Computed values

Ga<sub>2</sub>AsP [Cm] by HSE12 (remark: doubtful: it includes the strain energy of another functional's geometry) => excess enthalpy over a mechanical mixture of P63mc GaAs and P63mc GaP 8.117 meV per atom